Computed values

compound & theory & remark & log10 of the thermal desorption rate constant k$_{des}$ in s⁻¹ at 200 °C & log10 of the thermal desorption rate constant k$_{des}$ in s⁻¹ at 300 °C & log10 of the thermal desorption rate constant k$_{des}$ in s⁻¹ at 400 °C \\
\hline
CH$_{2}$CO/Ru(10$\bar{1}$5) adsorption system & detailed balance with unit sticking on RPBE//rev-vdW-DF2 & the same calculation in rev-vdW-DF2 missed its lab check on binding energies & 5.3 & 7.5 & 9.0 \\